DFT results

hybrid DFT (HSE06) gives a complex of Zn substituting for Al and Cl substituting for O in α-Al2O3 [R-3c] (charge +1, spin 1/2, about C1 symmetry, nucleus: Zn with 3 O at 1.84 to 1.90 Å and 1 Cl at 2.41 Å, part of the defect, 2.77 Å from the atom with the most spin) (remark: the isotropic part lacks core polarization) a smallest-magnitude principal value of the ⁶⁷Zn hyperfine tensor of -1.77 MHz, a principal component of A(⁶⁷Zn) with the second-largest absolute value of -3.06 MHz and a ⁶⁷Zn A-tensor principal value (largest by magnitude) of -3.99 MHz.
hybrid DFT (HSE06) gives a complex of Zn substituting for Ga and C substituting for O in β-Ga2O3 [C2/m] (charge 0, spin 1/2, on the Ga site with 4 O at a mean 1.84 Å and the O site with 3 Ga at a mean 1.87 Å, about C1 symmetry, nucleus: Zn with 3 O at 1.88 to 1.95 Å and 1 C at 2.15 Å, part of the defect, 2.15 Å from the atom with the most spin) (remark: the isotropic part lacks core polarization) a smallest-magnitude principal value of the ⁶⁷Zn hyperfine tensor of 60.9 MHz, a principal component of A(⁶⁷Zn) with the second-largest absolute value of 62.5 MHz and a ⁶⁷Zn A-tensor principal value (largest by magnitude) of 96.3 MHz.